Computed values

rev-vdW-DF2 gives Ti_int inside the layer in free-standing TiS3 monolayer (remark: depends on the cell's size; a carrier spreads over the cell; the same atoms are lower as another defect; not checked against measurements) a neutral defect formation energy (hcp titanium reference) of -0.70 eV, an E_form of the neutral defect, Ti-rich of -0.70 eV and an E_form of the neutral defect, S-rich of 3.46 eV.
r²SCAN on HSE06 geometries predicts that a defect pair of Fe incorporated on the Ga sublattice and In incorporated on the Ga sublattice in beta-gallium oxide (charge +1, spin 2, on the Ga site with 6 O at a mean 2.00 Å and the Ga site with 6 O at a mean 2.00 Å, about C1 symmetry, nucleus: O with 2 Ga at 1.84 Å and 1 Fe at 1.97 Å, 1.97 Å from the atom with the most spin) (remark: the ground state is unsure) has a ¹⁷O quadrupole coupling constant of 5.64 MHz and a ∫(ρ↑ − ρ↓) dV over the atom's Voronoi cell of 0.160 electrons.